formula, space group, functional, remark, net moment [μB/atom], lab value
tau-Co20Al3B6, -, r2SCAN, -, 0.80, saturation moment per atom 0.41 μB (Cr23C6 type)
AcBiOF4, P3m1, r2SCAN, -, 0.00, -
Ir2PdGe, Cmcm, r2SCAN, -, 0.00, -
Bi17W3O33, P1, r2SCAN+U, the magnetic order is undecided, 0.02, -
V5O6, P3112, r2SCAN, -, 0.00, -
CaIrO3-type ferric oxide, -, r2SCAN+U, -, 0.00, "Fe2O3 (γ, Fd-3m): saturation moment per atom 0.46 μB (extrapolated to 0 K)"
Ti2MoN4, Cmmm, r2SCAN, -, 0.00, -
Sc4Sn7Sb4S24, C2/m, HSE06+D3, -, 0.00, -
V4C3N, R-3m, r2SCAN, -, 0.00, -
LaCu3O2(CO3), P21/c, r2SCAN+rVV10, -, 0.00, -
CuMgGe3N5, P21, r2SCAN+rVV10, -, 0.00, -
Sr3Ge2O7, I4/mmm, r2SCAN, -, 0.00, -
Li2BeGeO4, C2221, r2SCAN+rVV10, -, 0.00, -
W3S7, R-3m, r2SCAN+rVV10, -, 0.00, -
Mg3Ta2N4, P63/mmc, r2SCAN, the magnetic order is undecided, 0.06, -
Ru2WO7, P21, r2SCAN+rVV10, -, 0.00, -